Calculated properties

- RuSrTeO6 (No. 149): BEEF-vdW Voigt–Reuss–Hill shear modulus 42.41 GPa, Young's modulus (Voigt–Reuss–Hill average) 110.1 GPa, elastic tensor component C11 202.4 GPa, elastic tensor component C12 100.4 GPa, elastic tensor component C13 46.97 GPa, elastic tensor component C33 100.2 GPa
- Ti3NbN4 (No. 47): MACE-MPA-0 (machine-learned potential) Voigt–Reuss–Hill shear modulus 142.1 GPa, Young's modulus (Voigt–Reuss–Hill average) 361.0 GPa, Poisson's ratio (Voigt–Reuss–Hill average) 0.271, aggregate compressional wave velocity V_P 8.571 km/s, aggregate shear-wave velocity V_S 4.806 km/s, Debye temperature from elastic constants 742.3 K